Computed values

r2SCAN predicts that hexagonal CmHTe (space group P-6m2) has an electron effective mass of 0.52 m_0.
r2SCAN+U+rVV10 gives orthorhombic ordered TiI1.5Br0.5 (space group Pmn21) an electron effective mass of 4.50 m_0.
r2SCAN predicts that hilgardite-3A (Ca<sub>2</sub>B<sub>5</sub>O<sub>9</sub>Cl·H<sub>2</sub>O) has an electron effective mass of 0.61 m_0.
r2SCAN+rVV10 predicts that triclinic CdC<sub>2</sub>O<sub>4</sub>·3H<sub>2</sub>O (space group P-1) has an electron effective mass of 8.40 m_0.
r2SCAN+rVV10 predicts that monoclinic CsCdPdBr<sub>6</sub> (space group C2) has an electron effective mass of 4.70 m_0.
r2SCAN gives monoclinic Ag3RuCl2F6 (space group C2/m) an electron effective mass of 11.00 m_0.
r2SCAN+rVV10 gives Ba2SbAt (space group R-3m) an electron effective mass of 0.41 m_0.
r2SCAN+U gives monoclinic Ag<sub>2</sub>MnF<sub>6</sub> (space group C2/m) an electron effective mass of 2.40 m_0.
r2SCAN+U gives NbVO4 (space group P2/c) an electron effective mass of 4.00 m_0.
r2SCAN+U predicts that triclinic AlVO<sub>3</sub> (space group P-1) has an electron effective mass of 8.70 m_0.
r2SCAN gives monoclinic Ca<sub>2</sub>Te<sub>3</sub>O<sub>8</sub> (space group C2/c) an electron effective mass of 1.10 m_0.
r2SCAN+rVV10 predicts that tetragonal RbLiBeTe<sub>2</sub> (space group I-4m2) has an electron effective mass of 0.39 m_0.
r2SCAN+rVV10 predicts that monoclinic K<sub>3</sub>SmAc<sub>2</sub>Te<sub>6</sub> (space group C2/m) has an electron effective mass of 0.51 m_0.
r2SCAN predicts that monoclinic Ba<sub>2</sub>Yb(BO<sub>3</sub>)<sub>2</sub>Cl (space group P2<sub>1</sub>/m) has an electron effective mass of 13.00 m_0.
r2SCAN+rVV10 predicts that orthorhombic KH<sub>3</sub>Se<sub>2</sub>O<sub>6</sub> (potassium trihydrogen selenite) (space group Pbcn) has an electron effective mass of 1.40 m_0.
r2SCAN gives triclinic KLi<sub>2</sub>PbF<sub>8</sub> (space group P-1) an electron effective mass of 8.30 m_0.
r2SCAN predicts that monoclinic CdTaO<sub>3</sub>F (space group P2<sub>1</sub>/m) has an electron effective mass of 0.67 m_0.
r2SCAN predicts that monoclinic Cs<sub>2</sub>Hg<sub>3</sub>F<sub>8</sub> (space group C2/m) has an electron effective mass of 0.70 m_0.
r2SCAN+rVV10 gives tetragonal (XeF<sub>2</sub>)(IF<sub>5</sub>) (space group I4/m) an electron effective mass of 4.00 m_0.
r2SCAN+rVV10 gives tetragonal Rb<sub>2</sub>Ba<sub>6</sub>Sb<sub>5</sub>HO (space group I4/mcm) an electron effective mass of 1.60 m_0.
r2SCAN+U predicts that monoclinic Li<sub>4</sub>HfVO<sub>6</sub> (space group C2) has an electron effective mass of 11.00 m_0.
r2SCAN+rVV10 gives orthorhombic AlPS<sub>4</sub> (aluminum thiophosphate) (space group I222) an electron effective mass of 1.00 m_0.
r2SCAN gives orthorhombic NaO<sub>3</sub> (sodium ozonide) (space group Imm2) an electron effective mass of 14.00 m_0.
r2SCAN gives Lu3Ga5O12 (space group Ia-3d) an electron effective mass of 0.33 m_0.